Simulation summary

Within r2SCAN+rVV10, a free-standing (011) film of 8 cation layers cut from polar orthorhombic (Pca21) ZrO2 (polar axis c, at -3% biaxial strain, bare) (remark: not checked against measurements; includes the effect of the field from its faces' net charge; it may have no barrier to the lower form; only metastable) is found to have an excess energy per surface area (mean of both faces, relative to the equally strained crystal) of 2.262 J/m², an energy relative to the bulk monoclinic (P21/c) phase without strain of 735.8 meV per cation and an energy above the lowest structure found for this film of 222 meV per cation.